Calculated properties

1. Σ5 (001) twist bicrystal of bcc Mo with Ru at the interface, 1.01 solute atoms per nm²: PBEsol (remark: the same calculation in r2SCAN missed its lab check) segregation energy from its most stable site in bulk Mo (negative if bound) (most stable site) -1.09 eV
2. HfSiO4 in I41/amd, vacancy–F complex (VHf–FO), charge -1: r2SCAN (remark: such values missed their lab check, which had only other elements; the frozen core may make Hf's shifts 10 to 20% too large) initial-state Hf 4f binding-energy shift from the perfect crystal (one atom 2.9 Å from the defect's centre) -0.39 eV
3. In2O3 (amorphous), O atom (bonded to 3 In at 2.09 to 2.16 Å) (the lower in coupling of 2 such), defect-free, quenched sample 7: HSE06 on r2SCAN geometries (remark: such values missed their lab check; a learned potential made the glass; the sign means little, as η is near 1) quadrupole coupling C_Q of ¹⁷O -3.36 MHz
4. HfF4(100) with an extra HfF4 formula unit, reaction HfI3* + F* → HfFI3(g) at the added Hf atom (originally bonded to 6 F), 1.52 nm² cell: ωB97M-V//r2SCAN+rVV10 (remark: not checked against measurements) desorption energy of the etch product 1.95 eV
5. wurtzite GaN in P63mc, Be on Ga's site next to F on N's site, in its lowest form at each charge: r2SCAN (remark: not checked against measurements) lowest principal value of the elastic dipole (positive if it expands the crystal) (charge +1, Fermi level at the valence band top) -6.0 eV, middle principal value of the elastic dipole (positive if it expands the crystal) (charge +1, Fermi level at the valence band top) -2.2 eV, highest principal value of the elastic dipole (positive if it expands the crystal) (charge +1, Fermi level at the valence band top) 3.6 eV
6. zinc-blende GaP in F-43m, Mn on Ga's site, charge 0, spin 2, about C3v symmetry, nucleus: P with 3 Ga at 2.34 to 2.35 Å and 1 Mn at 2.40 Å, 2.4 Å from the atom with the most spin, mean of 3 alike: DD-PBE0 on HSE06 geometries (remark: the isotropic part lacks core polarization) isotropic ³¹P hyperfine coupling a -0.67 MHz, axial ³¹P hyperfine coupling b (A∥ = a + 2b) -3.35 MHz
7. added Mg atom in a-SiCN:H (H content 21 at.%), charge +2, Fermi level at mid-gap, mean over cells' lowest sites: HSE06 on r2SCAN geometries (remark: not checked against measurements; the glass is a bond-switching model; the guest binds to a flaw of the glass in some cells) solution energy (against a free Mg atom) -2.02 eV
8. cluster of 4 Nb atoms on Ir(111), lowest form found, unreacted with the surface: RPBE (remark: the same calculation in r2SCAN+rVV10 missed its lab check) binding energy per atom against isolated adatoms (positive if bound) -0.35 eV, energy to detach one atom as an isolated adatom -0.41 eV, energy per atom relative to the bulk metal 0.16 eV, binding energy per atom against free atoms (positive if bound) 6.23 eV, energy to split into adsorbed clusters of 2 and 2 atoms -0.41 eV
9. ordered Mg0.5Zn0.5Se in P-4m2, Mn interstitial (Mn_i), an ordered alloy: HSE06 (remark: a lower state may be missing; this method missed its lab check on levels) emission width at 300 K (hole capture at charge +1) 0.55 eV
10. [WO2F3(OH)]³⁻(aq), distorted octahedral, doublet: ωB97M-V/SMD//B3LYP-D4 with no outer waters lowest Wiberg bond order from W to F 0.34, highest Wiberg bond order from W to F 0.41, lowest Wiberg bond order from W to oxo 1.30, highest Wiberg bond order from W to oxo 1.41, Wiberg bond order from W to hydroxide 0.59
11. a-SiOC (9 at.% C, H-free, Si42C10O64 supercell), reaction Si-C + HBr → Si-Br + H-C of one molecule with one Si-C bond, mean over 2 typical bonds: r2SCAN+rVV10 (remark: barely checked against measurements; the glass is a bond-switching model; probably about 0.2 eV too low, to judge by coupled cluster on molecules; the molecule may have easier ways to react; the search may have missed a lower form; at some sites a higher saddle may lie on the way) transition-state energy (relative to the free gas and the empty glass) 2.74 eV, activation barrier (from the molecule's lowest state beside the bond) 3.17 eV
12. Al6Re in Cmcm, rearranged defect that replaces one Al with Cl: r2SCAN (remark: not checked against measurements) formation energy relative to that of off-center Cl on Al's site, at the 8f Al site -0.46 eV
13. amorphous SiO2 surface with 1.4 free OH/nm², etch step (*O)2SiF2 + HF(g) + H2O(g) → (*O)SiF3 + *OH + H2O(g) (HF breaking the Si-O back bond, with H2O as the proton's relay; once the site has reacted with 1 HF), at the Si that starts bonded to F at 1.58, F at 1.58, O at 1.59 and O at 1.60 Å, whose 1.60 Å bond breaks, 1.45 nm² cell: rev-vdW-DF2//r2SCAN+rVV10 (remark: not checked against measurements; one patch of a glass that a learned potential made; one site of one small amorphous model; the surface is metastable, as it has a lower form) co-adsorption energy of both molecules before reaction (negative if bound) -1.13 eV, reaction energy (from the separated reactants to the separated products) -0.32 eV, reaction energy (from the separated reactants to the separated products, at the best site found) -0.57 eV, reaction energy (from the separated reactants to the adsorbed products, before desorption) -1.38 eV
14. tetragonal rutile SnO2, N–N complex (NO–NO), charge +1, spin 1/2, about C1 symmetry, nucleus: N with 1 N at 1.42 Å and 3 Sn at 2.14 to 2.23 Å, part of the defect, 1.42 Å from the atom with the most spin: DD-PBE0 on HSE06 geometries (remark: this charge is never the stable one) isotropic ¹⁴N hyperfine coupling a 1.22 MHz, axial ¹⁴N hyperfine coupling b (A∥ = a + 2b) 9.68 MHz, net spin on the atom (in its Voronoi cell) 0.179 electrons
15. reaction CpZrCl3* + AlI3* → CpZrCl2* + AlClI3* on the Al-terminated ZrAl3(110) surface (D0_23 structure): RPBE//rev-vdW-DF2 (remark: this method puts whole depositions too far uphill) reaction energy (each species adsorbed separately) 0.28 eV
16. amorphous Ga2O3, O atom (bonded to 3 Ga; 3.27 Å from the defect) at interstitial H (charge +1; as a hydroxyl; nearest metals Ga at 2.5 Å, Ga at 2.5 Å, Ga at 2.8 Å, Ga at 2.9 Å and Ga at 3.2 Å): r2SCAN (remark: not checked against measurements; a learned potential made the glass; includes a lasting rearrangement of the glass; without the cell's charged background, about 0.2 eV higher per unit of positive charge; with the core hole its sign may differ) initial-state O 1s binding-energy shift (relative to its element's mean in the defect-free film) 0.20 eV, initial-state O 1s binding-energy shift (relative to the same atom without the defect) 0.04 eV
17. amorphous Al2O3 on amorphous InGaZn4O7, O vacancy with 2 N in place of 2 O beside it (charge +5; spin moment 1 μB; 0.9 Å into the amorphous Al2O3 from the interface; nearest its centre are N at 0.3 Å, N at 1.1 Å and Zn at 2.2 Å) in a stack: PBEsol on HSE06 geometries (remark: atoms' shifts narrowly missed their lab check; one small model of the interface; includes a wider rearrangement of the stack; atoms move off their sites) initial-state O 1s binding-energy shift caused by the defect (one atom 3.5 Å from the defect's centre) 1.08 eV, initial-state O 1s binding-energy shift caused by the defect (one atom 3.6 Å from the defect's centre) 1.54 eV, initial-state O 1s binding-energy shift caused by the defect (one atom 3.7 Å from the defect's centre) 1.08 eV, initial-state O 1s binding-energy shift caused by the defect (one atom 3.8 Å from the defect's centre) 0.04 eV, initial-state O 1s binding-energy shift caused by the defect (one atom 4.1 Å from the defect's centre) 1.80 eV, initial-state O 1s binding-energy shift caused by the defect (one atom 4.2 Å from the defect's centre) 1.77 eV
18. (110)-oriented SrTiO3/SrHfO3 perovskite superlattice, 3 and 1 cation planes in turn, stress-free, space group P21: DD-PBE0 on r2SCAN+rVV10 geometries (remark: not checked against measurements) calculated band gap 4.0 eV
19. Mo2C in Pbcn, N interstitial (N_i), most stable site, N takes a site of C and pushes that atom out, N next to 6 Mo and 1 C, host C displaced off the lattice sites: r2SCAN (remark: rough, from a coarse k-mesh) relaxation volume 4.8 Å³
20. diamond-cubic Ge in Fd-3m, N on Ge's site next to Sb on Ge's site, at the measured lattice, charge 0, atom: N with 3 Ge at 1.94 to 1.95 Å, part of the defect: r2SCAN ΔSCF (remark: such values missed their lab check; one k-point can split like atoms by about 0.3 eV) core-level N 1s binding-energy shift (relative to N on Ge's site at charge -1) 0.23 eV, initial-state part of the N 1s shift (relative to N on Ge's site at charge -1) 0.20 eV, final-state (screening) part of the N 1s shift (relative to N on Ge's site at charge -1) 0.03 eV
21. baddeleyite-type HfO2, H–Ta complex (H_i–Ta_Hf), net spin 1 μB at charge -1 and 2 μB at charge -2, in a metastable form at charge -1: r2SCAN + one-dimensional multiphonon theory with HSE06 coupling (remark: the pair isn't bound at some charges; from an extrapolated curve; such values missed their lab check badly, and real capture can be far faster) direct multiphonon capture cross-section at 300 K (electron capture at charge -1) 4.7e-18 cm²
22. luzonite Ga3AlAs4 in P-43m, Cu on Al's site, an ordered alloy: r2SCAN (remark: this charge state isn't settled) Bader charge of the Cu atom (defect charge 0) 0.29 e
23. InGaZnO4 (amorphous), In atom (neighbours O at 2.02, 2.07, 2.08 and 2.18 Å; nearest metal Ga at 2.98 Å; 1.85 Å from the defect) at an O vacancy with one H 4.1 Å away (charge 0; as H on metal; the missing O was bonded to 2 In, 1 Ga and 1 Zn; the metals nearest to the vacant site are In at 1.9 Å, In at 2.1 Å, Zn at 2.2 Å, Ga at 3.3 Å and Ga at 3.4 Å): LAK on r2SCAN geometries (remark: a learned potential made the glass; it may ionize in a larger cell; this form is never the stable one in HSE06) net s spin on the atom (in its PAW sphere) 0.011 electrons, net p spin on the atom (in its PAW sphere) 0.016 electrons, net d spin on the atom (in its PAW sphere) 0.012 electrons
24. Si(OH)2F-CH2SiH3 (SiC or SiCO model cluster), Si-C bond cleavage by two HF in water, 3 further explicit waters, etchant at 1 mol/L, its parts already together, associative path: ωB97M-V/SMD//B3LYP-D4 (remark: this method missed its lab check; the change with temperature is unreliable; B3LYP-D4 and ωB97M-V disagree, so the saddle may be misplaced) Gibbs energy barrier at 80 °C (largest rise from the reactants or any minimum reached first) 148.7 kJ/mol, log10 of the Eyring rate per bond in s⁻¹ (80 °C, 1 mol/L of preassociated etchant) -9.1
25. W in Im-3m, ordered alloy formed by replacing 1 out of every 16 W atoms with Li, neutral W15Li cell of symmetry Pm-3m, in tension along [100], other stresses relaxed: r2SCAN volume change (at 1% tensile strain) 0.4 %, volume change (at 2.5% tensile strain) 1.1 %, volume change (at 5% tensile strain) 2.1 %, volume change (at 7.5% tensile strain) 3.1 %, volume change (at 10% tensile strain) 3.9 %, volume change (at 12.5% tensile strain) 4.4 %
26. amorphous phase of In-Ga-Zn-O with 3:2:1 cation stoichiometry, O atom (bonded to 1 In and 2 Ga at 1.83 to 2.12 Å), defect-free, quenched sample 6: r2SCAN (remark: such values missed their lab check; a learned potential made the glass) quadrupole coupling C_Q of ¹⁷O 5.07 MHz, field-gradient asymmetry η 0.10
27. transition state for O diffusion into the stepped Ru(10-15) surface, the most weakly bound atom of an adsorbed layer of 4.9 O atoms/nm² (5 per cell), with the others left on the surface, between its most stable site on the surface and that up to 2.15 Å deep: rev-vdW-DF2 height of O above the clean surface's top atoms -0.48 Å, distance from O to the nearest Ru 1.95 Å, distance from O to the nearest other O of the layer 2.65 Å, Bader charge of O -0.89 e
28. amorphous In-Ga-Zn oxide (In:Ga:Zn = 1:4:1), O atom (bonded to 1 In, 1 Ga and 2 Zn; to 1 In, 1 Ga and 1 Zn without the defect; 3.82 Å from the defect) at interstitial H (charge -1; as a hydroxyl; nearest metals Ga at 2.4 Å, In at 2.7 Å, Ga at 3.0 Å, Ga at 3.3 Å and Ga at 3.4 Å): LAK on r2SCAN geometries (remark: such values missed their lab check; a learned potential made the glass; metals trap two of the electrons, and in HSE06 such forms are almost never as stable as charge +1; includes a lasting rearrangement of the glass; the sign means little, as η is near 1) quadrupole coupling C_Q of ¹⁷O -1.54 MHz
29. thermal ALD of CuAl2 on Al/Cu-terminated θ-CuAl2(101) from Cu(hfac)2, then AlI3, then H2, doses: 10 Pa for 2 s then 100 Pa for 10 s then 100 Pa for 10 s, with 5 s purges, hfac: hexafluoroacetylacetonate: a mean-field microkinetic model on rev-vdW-DF2 (worse than guessing on published processes) (remark: this model missed its lab check; the precursor already loosens a ligand as it lands; the model has no sink for the precursor's carbon, so any that stays limits growth; saturation is unsure, as dense layers rebuild the surface; no growth of CuAl2; that may be false, as this functional puts deposition too far uphill) net Al growth per cycle (400 °C) -0.0056 atoms/nm², net Cu growth per cycle (400 °C) 0.00 atoms/nm²
30. amorphous ternary oxide containing indium and zinc in a mole ratio of 1 to 1, In atom (bonded to 5 O; to 6 O without the defect; 2.80 Å from the defect) at an O vacancy holding two H (charge +2; as one H on metal and a hydroxyl; the missing O was bonded to 3 In and 1 Zn; nearest metals Zn at 1.8 Å, In at 2.2 Å, In at 2.3 Å, In at 2.8 Å and In at 3.0 Å): LAK on r2SCAN geometries (remark: such values missed their lab check, which had only other elements; a learned potential made the glass) quadrupole coupling C_Q of ¹¹⁵In 154 MHz
31. amorphous phase of In-Ga-Zn-O with 3:1:1 cation stoichiometry, O atom (neighbours Zn at 2.00 Å (which has 4 O), In at 2.10 Å (6 O), In at 2.17 Å (3 O); 2.48 Å from the defect) at an O vacancy with one H 2.7 Å away (charge -1; as H on metal; the missing O was bonded to 4 In; the metals nearest to the vacant site are In at 1.9 Å, In at 2.3 Å, In at 2.6 Å, In at 2.7 Å and In at 2.8 Å): r2SCAN (remark: not checked against measurements; a learned potential made the glass; it may ionize in a larger cell; metals trap two of the electrons, and in HSE06 such forms are almost never as stable as charge +1; without the cell's charged background, about 0.2 eV higher per unit of positive charge; with the core hole its sign may differ) initial-state O 1s binding-energy shift (relative to its element's mean in the defect-free film) -0.60 eV, initial-state O 1s binding-energy shift (relative to the same atom without the defect) -0.88 eV
32. TaN in P-62m, K migration by the vacancy mechanism, on Ta's site, paired with a vacancy of Ta: optB86b-vdW on r2SCAN geometries (remark: the same calculation in r2SCAN missed its lab check; may not be converged with the cell's size) activation energy of diffusion at a fixed vacancy concentration 4.22 eV